DFT results

1. C49 HfSi2: PET-OMat-S (machine-learned potential) (remark: without LO-TO splitting) ω_max(Γ) 422 cm^-1
2. tetragonal Hf3TaCN3 (P4/mmm): GGA-PBEsol density of states within about 0.2 eV of the Fermi energy 0.301 states/eV per atom, Voigt–Reuss–Hill shear modulus 185.3 GPa, Hill-averaged Young's modulus 459.5 GPa, elastic constant C11 543.9 GPa, elastic constant C12 250.9 GPa, elastic constant C13 104.9 GPa
3. orthorhombic AgTaWMo (Pmmm): GGA-PBEsol density of states within about 0.2 eV of the Fermi energy 0.789 states/eV per atom, mean magnitude of the group velocity on the Fermi surface 4.268 10⁵ m/s, Voigt–Reuss–Hill shear modulus 61.15 GPa, Hill-averaged Young's modulus 168.8 GPa, free-carrier plasma energy averaged over all directions 5.362 eV, direction-averaged ρλ 8.330 10⁻¹⁶ Ω m²
4. ZrCuAl2 (P4/mmm): HISS bulk elastic modulus 117 GPa